Computed values

SiO$_2$-covered 4H-SiC(11$\bar{2}$0), O atom (bonded to 2 Si at 1.62 to 1.63 Å with an angle of 139°; 3.2 Å from the defect's centre; 3.5 Å into the amorphous SiO2 from the other interface) at interstitial C (charge -1; spin moment 1 μB; 4.5 Å into the amorphous SiO2 from the interface) in a stack / HSE06 ΔSCF (remark: atoms' shifts narrowly missed their lab check; one small model of the interface; the mean of any spin-split line) / O 1s core-level shift relative to the same atom in the defect-free structure -0.31 eV
a Ge dangling bond (backed by two Si and one Ge) near the interface of SiO2 on relaxed Si0.25Ge0.75(001), 0.9 Å into the Si0.25Ge0.75 from interface 1, total charge -1, reaction: Ge-H + H in a bond of the channel → bare Ge + H2 / hybrid DFT (HSE06) (remark: one path at one site in one model; the bonds that change differ from those named; this method missed its lab check) / energy barrier from the initial state to the transition state 0.45 eV / reverse barrier 0.86 eV / ΔE = E$_{final}$ − E$_{initial}$ -0.41 eV
amorphous Ga-Zn mixed oxide with a molar Ga-to-Zn ratio of 2:1, Ga atom (neighbours O at 1.82, 1.84 and 1.91 Å; H at 1.60 Å; nearest metal Ga at 2.68 Å; 1.6 Å from the defect) at an O vacancy with two H 3.4 and 5.8 Å away (charge +2; as one H on metal and a hydroxyl; the missing O was bonded to 2 Ga and 1 Zn; the metals nearest to the vacant site are Ga at 1.7 Å, Ga at 2.0 Å, Zn at 2.2 Å, Ga at 3.3 Å and Zn at 3.4 Å) / LAK on r²SCAN geometries (remark: such values missed their lab check; a learned potential made the glass; includes a lasting rearrangement of the glass) / quadrupole interaction constant C_Q of the ⁷¹Ga nucleus 20.9 MHz / η$_Q$ 0.57
diffusion of the Cu self-interstitial along the Σ5 (310)[001] symmetric tilt grain boundary in θ-CuAl2 / DFT (r2SCAN) (remark: not checked against measurements) / energy of the defect at the boundary minus that of the same defect in bulk CuAl$_2$ -1.09 eV
amorphous Ta$_2$O$_5$ bearing 4.7 OH groups per square nanometer, Ti atom (in C4H13N2OTi; bonded to O and 2 N, and to 2 O of the surface) of the adsorbed product of the step O-Ti(NMe2)3* + H2O → O-Ti(NMe2)2(OH)* + HNMe2 (earlier: Ti(NMe2)4 binds at O-H and loses NMe2 as HNMe2), at a coverage of 0.79/nm² / PBEsol ΔSCF on r²SCAN+rVV10 geometries (remark: its lab check passed, but had no case like this; one small patch, and a learned potential made the glass; the surface is metastable, as it has a lower form; its calibration, in a metal, may not carry over; the product may have lower forms; less sure for a transition metal in a compound) / E$_B$(Ti 2p3/2) (adsorbate-free surface E$_{vac}$ = 0, calibrated to one experimental line) 461.26 eV
hydroxylated HfO$_2$ (monoclinic) ($\bar{1}$11), 2.3 terminal + 2.3 bridging OH/nm^2, reaction Ni(CO)4 → Ni(CO)3* + CO (neutral ligand's displacement), surface cell area 1.31 nm² / r²SCAN+rVV10 / R(Ni-O) in the transition-state geometry, new bond 2.49 angstrom / d(Ni–C) at the TS (bond cleaved) 2.07 angstrom / lower bound on the imaginary mode frequency at the first-order saddle point 110 cm^-1
a-InGaZnO (In:Ga:Zn = 2:1:3), O atom (bonded to 2 In and 1 Ga; 2.96 Å from the defect) at an O vacancy (charge 0; the missing O was bonded to 2 In and 1 Zn; nearest metals In at 2.0 Å, Zn at 2.3 Å, In at 2.6 Å, Zn at 2.6 Å and In at 3.0 Å) / DFT (r2SCAN) (remark: not checked against measurements; a learned potential made the glass; it may ionize in a larger cell; with the core hole its sign may differ) / O 1s BE shift (initial state only) vs. mean O BE of the defect-free film -0.26 eV / initial-state O 1s core-level shift (CLS) from the same atom's binding energy in the pristine structure 0.12 eV
Ni$_2$Si (space group Pnma, orthorhombic), neutral nickel vacancy, rich limits from the elemental reference phases or the onset of spontaneous vacancy formation, neglecting secondary compound phases / PBEsol on r²SCAN geometries (remark: not checked against measurements) / formation energy under Ni-rich conditions 1.26 eV / formation energy under Si-rich conditions 0.32 eV
alpha-Al$_2$O$_3$, aluminum-site chromium, charge +1, spin 1, about C1 symmetry, nucleus: Al with 6 O at 1.83 to 2.02 Å, 2.83 Å from the atom with the most spin / r²SCAN on HSE06 geometries (remark: the sign means little, as η is near 1) / aluminum-27 nuclear quadrupole coupling eQV_zz/h -2.19 MHz
amorphous In-Zn oxide (In:Zn = 1:2), O atom (bonded to 1 In and 3 Zn; 3.18 Å from the defect) at an O vacancy holding two H (charge 0; as two H on metals; the missing O was bonded to 2 In and 2 Zn; nearest metals Zn at 1.9 Å, In at 2.4 Å, Zn at 2.6 Å, In at 2.8 Å and Zn at 3.0 Å) / DFT (r2SCAN) (remark: not checked against measurements; a learned potential made the glass; with the core hole its sign may differ) / O 1s BE shift (initial state only) vs. mean O BE of the defect-free film -0.09 eV / initial-state O 1s core-level shift (CLS) from the same atom's binding energy in the pristine structure -0.10 eV
wurtzite AlN, interstitial nickel, charge state +1, 1 unpaired electron, free-carrier scattering neglected, directionally averaged / HSE06 (partly with r²SCAN force constants) + T-matrix and Boltzmann transport (remark: the same calculation in r2SCAN missed its lab check on dopants that give free carriers; the defect's scattering is probably a little low; leaves out scattering by the defect's spin or reorientation) / k$_L$ (300 K, defect conc. 1e17 cm⁻³) 338 W/(m K) / lattice thermal conductivity at 300 K for a defect concentration of 1 × 10¹⁸ cm⁻³ 323 W/(m K) / k$_L$ (300 K, defect conc. 1e19 cm⁻³) 250 W/(m K) / lattice thermal conductivity (LTC) with 1 × 10^20 defects/cm^3 at T = 300 K 115 W/(m K) / lattice thermal conductivity (LTC) with 1 × 10^21 defects/cm^3 at T = 300 K 32.7 W/(m K)
zirconium adatom on aluminum (110) / r²SCAN+rVV10 (remark: the adatom is metastable, as it's lower once it enters or rearranges the surface) / nearest-neighbor Al distance at the lowest-energy site 2.74 angstrom / vertical distance above the outermost atom of the clean surface, at the minimum-energy site 1.44 angstrom / q$_{Bader}$ at the most stable adsorption site 0.58 e / absolute Hirshfeld spin moment of the adatom at its most stable site 0.00 Bohr magnetons
gaseous MnCp(C2Me2)(CO), name: (2-butyne)(carbonyl)(cyclopentadienyl)manganese / ωB97M-V//ωB97X-D3(BJ) (remark: a ground state's spin is unsure) / energy of the optimised cation relative to the vertically ionised molecule -0.23 eV
amorphous In-Ga mixed oxide with a molar In-to-Ga ratio of 1:5, Ga atom (bonded to 5 O at 1.88 to 1.97 Å), defect-free, melt-quenched sample 5 / HSE06 on r²SCAN geometries (remark: such values missed their lab check; a learned potential made the glass) / quadrupole interaction constant C_Q of the ⁷¹Ga nucleus 17.4 MHz
hexagonal Al$_{0.67}$Sc$_{0.33}$N (layered, basal planes fixed flat) with site occupancies of 2.08% Si (cation) and 2.08% C (anion), fully relaxed, single Al$_{31}$Sc$_{16}$SiCN$_{47}$ SQS / r²SCAN+rVV10 / ECN(Al) 4.5 / average bond length of Al 1.975 angstrom / ECN(Sc) 4.8 / average bond length of Sc 2.111 angstrom / ECN(Si) 3.4 / average bond length of Si 1.810 angstrom
Mo atom dissolved interstitially in amorphous GeS$_2$, charge state +2, E$_F$ at midgap, averaged over the lowest-energy site of each cell / DD-PBE0 on r²SCAN geometries (remark: not checked against measurements; a learned potential made the glass; the guest binds to a flaw of the glass in some cells; an electronic state is unsure) / solution energy relative to a free Mo atom -4.06 eV
Na atom dissolved interstitially in amorphous Cu$_{50}$Zr$_{50}$, atom relaxed after insertion at the largest voids, unweighted mean over sites / DFT (r2SCAN) (remark: a learned potential made the glass) / local moment on the Na atom at its resting site 0 Bohr magnetons / distance from Na to its nearest neighbor at rest 2.63 angstrom
adlayer of CH$_3$O on Al-terminated D023-ZrAl$_3$(110), 1.47 nm² surface supercell / RPBE//rev-vdW-DF2 (remark: not checked against measurements; the surface itself rearranges; at best metastable in rev-vdW-DF2; may be far too high, as forms that rebuild the surface were set aside) / E$_f$/adsorbate (mean) at 12.2 per nm², gas references CH$_4$, H$_2$O and H$_2$ 0.98 eV / E$_f$/adsorbate (mean) at 16.3 per nm², gas references CH$_4$, H$_2$O and H$_2$ 2.13 eV
substitutionally Nb-doped MgZnO$_2$ (Pmc21, 6.25% of Mg sites, 1.3×10²¹ cm⁻³), chemically ordered alloy, periodic neutral impurities, r2SCAN lattice of the undoped host, spin-orbit coupling neglected / LAK on r²SCAN geometries (remark: the same calculation in HSE06 missed its lab check) / calculated band gap change of the undoped host at the same electron concentration in a jellium background -0.011 eV / optical bandgap increase of the undoped host with as many excess electrons in a homogeneous neutralizing background 1.085 eV / m*$_e$,opt of the undoped host at matched carrier density with jellium compensation 0.504 mₑ / bare plasma frequency ω$_p$ of the dopant-free host with equally many electrons in jellium 1.90 eV
amorphous Ga$_2$O$_3$ (a-Ga$_2$O$_3$), O vacancy with one H 2.9 Å away (charge 0; as H on metal; the missing O was bonded to 3 Ga; the metals nearest to the vacant site are Ga at 1.4 Å, Ga at 1.8 Å, Ga at 2.6 Å, Ga at 3.4 Å and Ga at 3.5 Å) / DFT (r2SCAN) (remark: not checked against measurements; a learned potential made the glass; this form is never the stable one in HSE06) / rms width of the whole ESR spectrum from In, Ga and H hyperfine coupling 87.4 mT / residual In, Ga and H hyperfine-induced ESR width without the dominant nucleus (SD of the full spectrum about its centre) 14.1 mT / fractional spin participation ratio in a supercell of approximately 180 atoms 0.033
amorphous In-Zn oxide (In:Zn = 1:1), Zn atom (bonded to 4 O; 3.33 Å from the defect) at an O vacancy holding two H (charge 0; as two H on metals; the missing O was bonded to 3 In; nearest metals In at 1.9 Å, In at 2.3 Å, In at 2.4 Å, Zn at 3.2 Å and Zn at 3.3 Å) / DFT (r2SCAN) (remark: such values missed their lab check; a learned potential made the glass; includes a lasting rearrangement of the glass) / C_Q(⁶⁷Zn) 31.6 MHz / η$_Q$ 0.47
4H-SiC (space group P6$_3$mc, hexagonal), carbon-site rhenium, 4H, C(k) site, q = +3, off-center Re, no phonon-carrier scattering, orientational average / PBEsol (partly with r²SCAN force constants) + T-matrix and Boltzmann transport (remark: the same calculation in r2SCAN missed its lab check on dopants that give free carriers; the defect's scattering is probably a little low; rough, as it's largely extrapolated to long waves; from a small supercell, whose images affect the defect strongly) / lattice thermal conductivity (LTC) with 1 × 10^21 defects/cm^3 at T = 300 K 26.6 W/(m K)
interstitial oxygen near the interface between amorphous SiO$_2$ and monolayer MoS$_2$, on the amorphous SiO$_2$ side of interface 2 at 7.8 Å, 1 O + 1 Si neighbours in the 0 state and 2 Si in the -2 state / HSE06+D3(BJ) (remark: one site in one model; this method missed its lab check; includes rebonding) / configuration-coordinate difference ΔQ between the 0 and -2 charge states 14.0 amu^½ Å
amorphous In-Ga mixed oxide with a molar In-to-Ga ratio of 2:1, O atom (bonded to 1 In and 2 Ga; 1.79 Å from the defect) at interstitial H (charge +1; as a hydroxyl; nearest metals In at 2.4 Å, In at 2.4 Å, In at 2.7 Å, Ga at 2.7 Å and Ga at 2.9 Å) / HSE06 on r²SCAN geometries (remark: such values missed their lab check; a learned potential made the glass) / ¹⁷O quadrupole coupling constant (C_Q) 4.18 MHz